Q: What does r²SCAN give for a neutral S vacancy (V_S) in Sr₄W₃S₇ (Fm-3m)?
A: The M_tot(with vacancy) − M_tot(pristine) is 0.00 μB.